We ran PET-OMAD-S (machine-learned potential) on Ga3As2Sb (Cmc21) and found that its atomic volume is 25 Å³/atom.
We ran r2SCAN+D3(BJ) on Y2CBr2 (R-3m) (strained +3.6% in shear between [11-20] and [0001]) and found that its lowest ω_opt(Γ) (< 0 if imaginary) is 77.65 cm^-1.